Formula	Symmetry	System	Functional	Result
tetragonal Ag₂Cu	P4/nmm	Pt replacing Ag (13-fold site), 1-in-16 replacement	PBEsol	substitution energy -0.35 eV
Pb3S2I2	C2/m	(110) surface, 12.3 Å film	HSE06	mean distance to the nearest neighbour 2.829 Å; distance between the film's outermost nuclei 10.68 Å; shortest distance between two atoms 2.606 Å